{"formula": "cubic GaCoRuZr", "sg": "F-43m", "case": "neutral gallium monovacancy (V_Ga), cell size N_atoms = 32", "xc": "GGA-PBEsol", "DOS within ~0.4 eV of EF [states/eV per atom]": 0.545}
{"formula": "MgCd5Zn6S9Se3", "sg": "Cm", "case": "far pair", "xc": "GGA-PBEsol", "calculated largest energy gap near the Fermi level [eV]": 0.721, "calculated energy gap between occupied and unoccupied states [eV]": 0.721}
{"formula": "monoclinic Al₄CdAs₄S", "sg": "Cm", "xc": "PET-OMAD-S (machine-learned potential)", "volume per atom [Å³/atom]": 23}
{"formula": "rhombohedral Cu₃IrMg₂", "sg": "R-3m", "case": "neutral antisite iridium on the copper sublattice (Ir_Cu), cell size N_atoms = 24", "xc": "DFT-LDA", "DOS within ~0.4 eV of EF [states/eV per atom]": 0.462}
{"formula": "tetragonal SnCu₃", "sg": "I4/mmm", "case": "lithium substitutional on copper (Li_Cu) (site 2 of 2), 1 in every 24 substituted", "xc": "r²SCAN+rVV10", "DOS within ~0.4 eV of EF [states/eV per atom]": 0.253}
{"formula": "AuCu5", "sg": "P-62m", "case": "(10-10) surface, 7.8 Å film", "xc": "r²SCAN", "remark": "doubtful", "DOS within ~0.2 eV of EF [states/eV per atom]": 0.404}
{"formula": "monoclinic Sn₂Pb₃S₃Te₂", "sg": "Cm", "case": "phosphorus substitutional on sulfur (P_S) (next to 5 Pb and 1 Sn), 1 in every 9 substituted", "xc": "optPBE-vdW", "calculated largest energy gap near the Fermi level [eV]": 0.465, "calculated energy gap between occupied and unoccupied states [eV]": 0.000}
{"formula": "TlMnCl3", "sg": "Pnma", "case": "(010) surface, 5.6 Å film", "xc": "GGA-PBEsol", "ionization energy [eV]": 5.9}